DFT results

A-lanthana, vacant O site adjacent to a H interstitial defect, charge -2, spin 3/2, on the O site with 4 La at a mean 2.39 Å, about C3v symmetry, nucleus: La with 7 O at 2.35 to 2.86 Å and 1 H at 2.44 Å, 6.07 Å from the atom with the most spin / r²SCAN on HSE06 geometries (remark: hardly checked against measurements for such a metal; the ground state is unsure; the orbital term is left out, and may be large; the isotropic part lacks core polarization) / A_iso(¹³⁹La): 13.4 MHz / b(¹³⁹La) (A∥ = a_iso + 2b): 1.95 MHz